Computed values

[DFT-HSE06] Ba2HfZrN4 (barium hafnium zirconium nitride) in No. 99: electronic permittivity = 6.10, refractive index = 2.47, birefringence = 0.048, reflectance below the gap = 0.179, electronic polarisability = 21.7 Å³ per formula unit
[DFT-r2SCAN] Na3Nd(BO3)2 in No. 14: electronic permittivity = 2.75, ionic permittivity = 6.97, refractive index = 1.66, birefringence = 0.047, reflectance below the gap = 0.061, electronic polarisability = 12.9 Å³ per formula unit
[DFT-HSE06] MgMnF4 in C2/c: electronic permittivity = 2.15, refractive index = 1.47, birefringence = 0.022, reflectance below the gap = 0.036, electronic polarisability = 4.54 Å³ per formula unit [measured: MgMnF4 (phase not stated): refractive index 1.452 (at 589 nm, greatest principal value)]
[DFT-r2SCAN] Mg2ZnO3 (magnesium zinc oxide) in No. 9: electronic permittivity = 3.21, ionic permittivity = 3.26, refractive index = 1.79, birefringence = 0.008, reflectance below the gap = 0.081, electronic polarisability = 7.19 Å³ per formula unit
[DFT-HSE06] BaDyFe4O7 (barium dysprosium iron oxide) in No. 1: electronic permittivity = 4.39, refractive index = 2.09, birefringence = 0.129, reflectance below the gap = 0.125, electronic polarisability = 22.8 Å³ per formula unit
[DFT-HSE06] Na2TiF6 (sodium titanium fluoride) in No. 150: electronic permittivity = 1.99, refractive index = 1.41, birefringence = 0.012, reflectance below the gap = 0.029, electronic polarisability = 7.29 Å³ per formula unit [measured: refractive index 1.419 (hexagonal, at 589 nm, in the basal plane)]
[r²SCAN and r²SCAN+rVV10] AlGeTe in No. 166: electronic permittivity = 8.97, ionic permittivity = 1.20, refractive index = 3.00, birefringence = 0.505, reflectance below the gap = 0.249, electronic polarisability = 14.6 Å³ per formula unit
[DFT-HSE06] Tb3CuSnS7 (terbium copper tin sulfide) in No. 173: electronic permittivity = 6.68, refractive index = 2.58, birefringence = 0.015, reflectance below the gap = 0.195, electronic polarisability = 40.2 Å³ per formula unit
[DFT-HSE06] C6H12CaO14P2 in P-1: electronic permittivity = 2.44, refractive index = 1.56, birefringence = 0.180, reflectance below the gap = 0.048, electronic polarisability = 26.1 Å³ per formula unit
[DFT-HSE06] RbC2O2 in No. 12: electronic permittivity = 2.57, refractive index = 1.60, birefringence = 0.302, reflectance below the gap = 0.054, electronic polarisability = 6.71 Å³ per formula unit
[DFT-r2SCAN] antifluorite Be2C: electronic permittivity = 6.56, ionic permittivity = 7.94, refractive index = 2.56, birefringence = 0.000, reflectance below the gap = 0.192, electronic polarisability = 3.13 Å³ per formula unit [measured: refractive index 2.635]
[r²SCAN and HSE06] Ag3MgF7 in C2/m: electronic permittivity = 3.21, refractive index = 1.79, birefringence = 0.210, reflectance below the gap = 0.080, electronic polarisability = 14.9 Å³ per formula unit, highest polar longitudinal frequency = 532 cm-1